First-principles data

Q: What does PBEsol give for ordered In<sub>0.75</sub>Ga<sub>0.25</sub>P<sub>0.75</sub>Sb<sub>0.25</sub> in No. 6 (uniaxial strain ε = -1% along [010])?
A: The lattice constant a is 7.293 Å, the lattice constant b is 4.136 Å, the length of lattice vector c is 7.331 Å, the mass per unit volume is 5.014 g/cm3, the avg. NN distance r<sub>NN</sub> is 2.498 Å and the minimum first-shell distance around P is 2.408 Å.

Task: estimate the PBEsol result for a two-dimensional structure of ordered W<sub>0.5</sub>Mo<sub>0.5</sub>O<sub>3</sub>.
Answer: lattice constant a 3.702 Å, lattice constant b 3.807 Å, avg. NN distance r<sub>NN</sub> 1.773 Å and distance between the outermost atomic planes 6.314 Å

Task: estimate the r2SCAN result for GeSiO4 in P321 (+1% biaxial strain in the (0001) plane).
Answer: lattice constant a 5.156 Å, length of lattice vector c 8.864 Å, mass per unit volume 2.681 g/cm3, avg. NN distance r<sub>NN</sub> 1.660 Å, minimum first-shell distance around O 1.604 Å and distance from O to its farthest first-shell neighbor 1.744 Å

Task: estimate the rev-vdW-DF2 result for Sn4PtTe10 in P-3m1 (at 4 GPa).
Answer: lattice constant a 4.140 Å, length of lattice vector c 28.19 Å, mass per unit volume 7.723 g/cm3, avg. NN distance r<sub>NN</sub> 2.931 Å, minimum first-shell distance around Pt 2.721 Å and distance from Pt to its farthest first-shell neighbor 2.721 Å

Q: What does PBE+D3(BJ) give for ScTaSb₂Cl₂ in P2/m (at a pressure of 2 GPa)?
A: The lattice constant a is 6.395 Å, the lattice constant b is 3.112 Å, the length of lattice vector c is 6.642 Å, the mass per unit volume is 6.810 g/cm3, the avg. NN distance r<sub>NN</sub> is 2.621 Å and the minimum first-shell distance around Cl is 2.506 Å.

Task: estimate the LDA result for ordered In<sub>0.5</sub>Ga<sub>0.5</sub>N in No. 156 (P3m1-ordered, unlike-pair fraction 50%).
Answer: lattice constant a 3.324 Å, length of lattice vector c 10.92 Å, mass per unit volume 6.755 g/cm3 and avg. NN distance r<sub>NN</sub> 1.976 Å

Task: estimate the PBE+D3(BJ) result for BiSbGa2Te6 in Pm (-0.75% uniaxial strain along [010]).
Answer: lattice constant a 7.277 Å, lattice constant b 4.083 Å, length of lattice vector c 10.04 Å, mass per unit volume 7.069 g/cm3, avg. NN distance r<sub>NN</sub> 2.881 Å and minimum first-shell distance around Te 2.779 Å

Q: What does PBE give for ordered In<sub>0.5</sub>Ga<sub>0.5</sub>As in No. 156?
A: The lattice constant a is 4.209 Å, the length of lattice vector c is 6.953 Å, the mass per unit volume is 5.206 g/cm3 and the avg. NN distance r<sub>NN</sub> is 2.543 Å.

Task: estimate the r2SCAN result for ordered Si<sub>0.5</sub>Ge<sub>2.5</sub>N<sub>4</sub> in No. 6 (uniaxial strain ε = +1.5% along [001]).
Answer: lattice constant a 7.958 Å, lattice constant b 3.047 Å, length of lattice vector c 8.100 Å, mass per unit volume 4.937 g/cm3, avg. NN distance r<sub>NN</sub> 1.808 Å and minimum first-shell distance around N 1.740 Å

Q: What does PBE+D3(BJ) give for ordered BiI<sub>0.5</sub>Br<sub>0.5</sub> in No. 8?
A: The lattice constant a is 14.14 Å, the lattice constant b is 4.314 Å, the length of lattice vector c is 19.47 Å, the mass per unit volume is 6.998 g/cm3, the avg. NN distance r<sub>NN</sub> is 3.015 Å and the lattice parameter β (conventional cell) is 93.57 °.

Q: What does PBEsol give for Ti<sub>4</sub>CN<sub>3</sub> in No. 65?
A: The lattice constant a is 5.984 Å, the lattice constant b is 8.458 Å, the length of lattice vector c is 2.986 Å, the mass per unit volume is 5.394 g/cm3, the avg. NN distance r<sub>NN</sub> is 2.107 Å and the minimum first-shell distance around C is 2.097 Å.

Task: estimate the PBEsol result for Zr<sub>2</sub>CoCu in No. 6 (uniaxial strain ε = +1.5% along [001]).
Answer: lattice constant a 3.281 Å, lattice constant b 4.059 Å, length of lattice vector c 5.276 Å, mass per unit volume 7.708 g/cm3, avg. NN distance r<sub>NN</sub> 2.623 Å and minimum first-shell distance around Co 2.578 Å